According to DFT (PBEsol), Al3SiCP2N [Pm] (Pm site ordering, fraction of unlike pairs = 46%) has a cell volume per atom of 14.5 Å^3/atom.